Calculated properties

At the DFT (PBEsol) level, Cu substituting for Fe (next to 8 Fe) in D03 Fe3Ga (Fm-3m) (1 in 24) (remark: doubtful) shows a net spin moment of the cell of 44.91 μB. According to HSE06 hybrid DFT, the (10-10) surface of Ti3Mo3Ge2Si (P-62m) (6.0 Å film) has a density of states within about 0.2 eV of the Fermi level of 0.591 states/eV per atom.